First-principles data

formula, case, theory, remark, result
methyl-functionalized amorphous SiO2 (model of SiOCH) with 2.8 Si-CH3/nm² and 1.4 OH/nm², "tricarbonyl(2,3-dimethylbutadiene)ruthenium adsorbed on a full inhibitor layer of bis(dimethylamino)dimethylsilane (bound by SiMe2(NMe2)2 + H* → SiC4H12N* + C2H7N; 0.7 per nm²), 10 Pa gas pressure, 1.45 nm² cell", transition-state theory on HSE06-D3(BJ)//r2SCAN+rVV10, not checked against measurements; one patch of a glass that a learned potential made; the slab may have a lower form; with estimated vibrations, "lg θ_eq for molecular adsorption at 250 °C, with no reactions considered -9.0"
gas-phase dissociative electron attachment e⁻ + LaCl2(NEtMe) → LaCl(NEtMe) + Cl⁻, -, ωB97M-V//ωB97X-D3(BJ), not checked against measurements, thermochemical threshold at 0 K 1.94 eV
gas-phase ion-pair formation e⁻ + TiCp(NH2)2 → TiCp(NH2)⁺ + NH2⁻ + e⁻, -, r2SCAN-D4//ωB97X-D3(BJ), not checked against measurements, thermochemical threshold at 0 K 9.28 eV
"InGaZnO4 (amorphous, low density, 4.75 g/cm³)", "O atom (bonded to 1 In, 1 Ga and 2 Zn; 3.04 Å from the defect) at an O vacancy holding two H (charge +2; as one H on metal and a hydroxyl; the missing O was bonded to 2 In and 1 Ga; nearest metals Ga at 1.7 Å, In at 2.0 Å, In at 2.3 Å, In at 3.6 Å and Zn at 4.6 Å)", HSE06 on r2SCAN geometries, such values missed their lab check; a learned potential made the glass, oxygen-17 quadrupolar coupling C_Q -3.08 MHz
"amorphous mixed oxide of indium, gallium and zinc in the atomic proportions 1:1:2", "In atom (bonded to 5 O; to 6 O without the defect; 2.12 Å from the defect) at an O vacancy (charge 0; the missing O was bonded to 1 In, 1 Ga and 2 Zn; nearest metals Zn at 1.6 Å, Zn at 1.7 Å, In at 2.1 Å, Ga at 2.9 Å and Ga at 3.7 Å)", DFT (r2SCAN), "such values missed their lab check, which had only other elements; a learned potential made the glass; includes a lasting rearrangement of the glass", ¹¹⁵In nuclear quadrupole coupling constant (C_Q) -333 MHz; EFG asymmetry parameter η 0.61
wurtzite AlN (0001) film sandwiched between short-circuited SrO-terminated SrIrO3(001) electrodes, "8 cation planes thick, cubic perovskite SrIrO3 strained to fit the film, abrupt single-domain model, at the interface that the polarization points away from", r2SCAN+rVV10, not checked against measurements; an electrode reconstructed, areal density of contacts between nitrogen in the film and strontium in the electrode 16.0 per nm²; shortest N(film)–Sr(electrode) distance 2.60 angstrom; interatomic distance averaged over N(film)···Sr(electrode) contacts 2.80 angstrom; areal density of contacts between aluminum in the film and strontium in the electrode 17.3 per nm²; shortest Al(film)–Sr(electrode) distance 2.97 angstrom; interatomic distance averaged over Al(film)···Sr(electrode) contacts 3.32 angstrom
5-layer stack of WS2 in AbA BaB CbC BaB AbA stacking, "sites labeled bottom to top, uppercase for anions and lowercase for cations", DFT (LDA), not checked against measurements, average electrostatic potential at the atoms of layer 2 relative to those of layer 1 (layers numbered from the bottom) 13.0 mV; average electrostatic potential at the atoms of layer 3 relative to those of layer 2 (layers numbered from the bottom) 78.4 mV; average electrostatic potential at the atoms of layer 4 relative to those of layer 3 (layers numbered from the bottom) -78.4 mV; average electrostatic potential at the atoms of layer 5 relative to those of layer 4 (layers numbered from the bottom) -13.0 mV
rutile TiO2 with 1 Al for Ti and 1 Ta for Ti in 8 formula units, "lowest arrangement found, (110) film clamped to the lattice of IrO2, space group Cm, the ideal rutile cell's axes a ≤ b", r2SCAN+rVV10, not checked against measurements; for one orientation of the dopants, "lattice parameter a 4.491 angstrom; length of lattice vector b 4.491 angstrom; lattice parameter c 3.161 angstrom; V per formula unit 31.87 Å3; maximum absolute deviation of the lattice angles α, β, γ from 90° 0.1 degrees"
SrTiO3 with the perovskite structure, "(110) film at -3% biaxial strain, space group Imm2, pseudocubic axes a ≤ b, single domain at 0 K and fixed strain", r2SCAN+rVV10 with PBEsol's Born charges and ε∞, "this method missed its lab check; functionals disagree on whether it's polar; seems to include a switch that may be irreversible; the cell is polar, so this may be a frozen ferroelectric's response; omits the quantum motion that keeps real SrTiO3 non-polar", "large-signal ε_r (E ⊥ film plane, ±1 MV/cm) 253; out-of-plane ΔP at 1 MV/cm (stiffer polarity) 14.03 μC cm⁻²; out-of-plane W_st at 1 MV/cm (stiffer field polarity) 5.24 J/cm³"
vapor-phase oxidative addition (OA) step RhCl(CO) + SiH4 → RhH(SiH3)Cl(CO), -, ωB97X-D3(BJ), -, Hirshfeld charge q_Rh in reactant 1 0.40 e; internuclear distance of the reacting Si–H bond in the second reactant 1.48 angstrom; MBO of the reacting Si–H bond in reactant 2 0.96; Si Hirshfeld charge (reactant 2) 0.29 e
Al(Me-amd)(C2H5)2 on CoAl(110) terminated by both Al and Co, "Me-amd: N,N'-dimethylacetamidinate", optB88-vdW//rev-vdW-DF2, the same calculation in rev-vdW-DF2 missed its lab check on binding energies, free energy of adsorption with harmonic vibrational contributions at 200 °C and 10 Pa -0.25 eV; free energy of adsorption with harmonic vibrational contributions at 300 °C and 10 Pa 0.10 eV; free energy of adsorption with harmonic vibrational contributions at 400 °C and 10 Pa 0.45 eV
gas-phase dissociative ionization e⁻ + Ta(O)Me3 → TaMe3 + O⁺ + 2 e⁻, -, r2SCAN-D4//ωB97X-D3(BJ), not checked against measurements; a ground state's spin is unsure, thermochemical threshold at 0 K 22.44 eV